Calculated properties

elemental antimony (Sb), (0001) slab, about 7 Å thick, with Bi for the outermost Sb / GGA-PBEsol / mean nearest-neighbour distance: 2.962 angstrom / geometric thickness (center to center of the outermost atoms): 5.373 angstrom / nearest-neighbor distance between a substituted site and the rest of the film: 2.962 angstrom
dipotassium hexachloropalladate (K2PdCl6) in Fm-3m, (111) slab, 5.7 Å film / GGA-PBE / mean nearest-neighbour distance: 2.553 angstrom / geometric slab thickness excluding atomic radii: 2.724 angstrom / minimum distance between any two atoms: 2.350 angstrom
MnFe2Co2 in Imm2, (010) slab, 5.2 Å film / GGA-PBEsol (remark: doubtful) / mean nearest-neighbour distance: 2.417 angstrom / geometric slab thickness excluding atomic radii: 3.892 angstrom / minimum distance between any two atoms: 2.384 angstrom
Ni3Al4 in C2/m, (001) slab, 13.6 Å film / GGA-PBEsol / mean nearest-neighbour distance: 2.381 angstrom / geometric slab thickness excluding atomic radii: 11.96 angstrom / minimum distance between any two atoms: 2.334 angstrom
TaZrN in P4/nmm, (100) slab, 6.2 Å film / GGA-PBEsol / mean nearest-neighbour distance: 2.094 angstrom / geometric slab thickness excluding atomic radii: 4.462 angstrom / minimum distance between any two atoms: 1.990 angstrom
FeCoNi in P2/m, (001) slab, 6.1 Å film / GGA-PBE / mean nearest-neighbour distance: 2.473 angstrom / geometric slab thickness excluding atomic radii: 4.031 angstrom / minimum distance between any two atoms: 2.467 angstrom
fluorite-type AuGa2, (111) slab, 10.5 Å film / GGA-PBEsol / mean nearest-neighbour distance: 2.628 angstrom / geometric slab thickness excluding atomic radii: 8.710 angstrom / minimum distance between any two atoms: 2.608 angstrom
AlBN2, (11-20) slab, about 7 Å thick, with Sb for the outermost N / GGA-PBE / mean nearest-neighbour distance: 1.687 angstrom / geometric thickness (center to center of the outermost atoms): 8.277 angstrom / nearest-neighbor distance between a substituted site and the rest of the film: 2.351 angstrom
B27 titanium monosilicide, (100) slab, 13.1 Å film / GGA-PBE / mean nearest-neighbour distance: 2.469 angstrom / geometric slab thickness excluding atomic radii: 11.41 angstrom / minimum distance between any two atoms: 2.383 angstrom
MgPbS2 in Pmmn, (010) slab, 14.2 Å film / r²SCAN / mean nearest-neighbour distance: 2.655 angstrom / geometric slab thickness excluding atomic radii: 11.46 angstrom / minimum distance between any two atoms: 2.581 angstrom
In2SeS in Cm, sheet, 2 layers / PBE+D3(BJ) / mean nearest-neighbour distance: 2.569 angstrom / geometric thickness (center to center of the outermost atoms): 13.69 angstrom / average layer-to-layer distance: 8.232 angstrom
ScInAl2O6 in P-3m1, (10-10) surface, 8.4 Å film / GGA-PBEsol / mean nearest-neighbour distance: 1.895 angstrom / geometric slab thickness excluding atomic radii: 7.671 angstrom / minimum distance between any two atoms: 1.758 angstrom
TiNbCu2 in P4mm, (110) surface, 6.6 Å film / r²SCAN / mean nearest-neighbour distance: 2.544 angstrom / geometric slab thickness excluding atomic radii: 4.446 angstrom / minimum distance between any two atoms: 2.479 angstrom
PtCu2 in P21/m, (100) slab, 8.9 Å film / r²SCAN / mean nearest-neighbour distance: 2.481 angstrom / geometric slab thickness excluding atomic radii: 7.478 angstrom / minimum distance between any two atoms: 2.444 angstrom
rock-salt zirconium(IV) carbide, (110) slab, 6.6 Å film / GGA-PBEsol / mean nearest-neighbour distance: 2.171 angstrom / geometric slab thickness excluding atomic radii: 4.692 angstrom / minimum distance between any two atoms: 2.164 angstrom
hexagonal titanium diboride, (11-20) slab, 7.5 Å film / GGA-PBEsol / mean nearest-neighbour distance: 1.920 angstrom / geometric slab thickness excluding atomic radii: 6.059 angstrom / minimum distance between any two atoms: 1.694 angstrom
TiVSi4 in Amm2, (010) slab, 5.2 Å film / GGA-PBEsol / mean nearest-neighbour distance: 2.465 angstrom / geometric slab thickness excluding atomic radii: 3.804 angstrom / minimum distance between any two atoms: 2.390 angstrom
NbSTe in R3m, 2D sheet, 3 layers / PBE+D3(BJ) / mean nearest-neighbour distance: 2.571 angstrom / geometric thickness (center to center of the outermost atoms): 15.93 angstrom / average layer-to-layer distance: 6.271 angstrom
ordered AlP0.4As0.6 in I-4m2, (100) slab, 4.0 Å film / r²SCAN / mean nearest-neighbour distance: 2.336 angstrom / geometric slab thickness excluding atomic radii: 2.926 angstrom / minimum distance between any two atoms: 2.277 angstrom
Bi6Te6Se2S, 2D sheet / GGA-PBEsol / mean nearest-neighbour distance: 3.024 angstrom / geometric thickness (center to center of the outermost atoms): 7.139 angstrom / a: 7.360 angstrom / mean separation ⟨d⟩ between selenium and its 6 closest neighbors: 3.058 angstrom / mean separation ⟨d⟩ between sulfur and its 6 closest neighbors: 3.014 angstrom
C11b tungsten silicide, (001) slab, 7.9 Å film / GGA-PBE / mean nearest-neighbour distance: 2.564 angstrom / geometric slab thickness excluding atomic radii: 6.403 angstrom / minimum distance between any two atoms: 2.564 angstrom
SrLa in P-6m2, (11-20) surface, 15.4 Å film / GGA-PBEsol / mean nearest-neighbour distance: 3.528 angstrom / geometric slab thickness excluding atomic radii: 14.45 angstrom / minimum distance between any two atoms: 3.167 angstrom
ordered Hf0.5Ti0.5N in P4/mmm, (110) slab, 6.6 Å film / GGA-PBEsol / mean nearest-neighbour distance: 2.119 angstrom / geometric slab thickness excluding atomic radii: 4.527 angstrom / minimum distance between any two atoms: 1.996 angstrom
W3Mo2 in Fmmm, (010) surface, 6.7 Å film / GGA-PBEsol / mean nearest-neighbour distance: 2.666 angstrom / geometric slab thickness excluding atomic radii: 4.322 angstrom / minimum distance between any two atoms: 2.658 angstrom